Calculated properties

intermetallic Mn3FeCo2Ni6 in Pmm2, +2% biaxial strain in the (001) plane, other dimensions held / GGA-PBEsol / nearest-neighbor distance averaged over all atoms: 2.434 angstrom / minimum distance from Co to its nearest neighbors: 2.379 angstrom / longest Co bond length in the first coordination shell: 2.532 angstrom
Si5GeC4 in Imm2 / r²SCAN / longest C bond length in the first coordination shell: 1.950 angstrom
OsO3 in P6/mmm / PBEsol+SOC / computed E_g: 0.00 eV
intermetallic Nb2MoIr in Fm-3m / PET-OMat-S (machine-learned potential) / lowest optical phonon frequency at Γ (imaginary shown as negative): 132.3 1/cm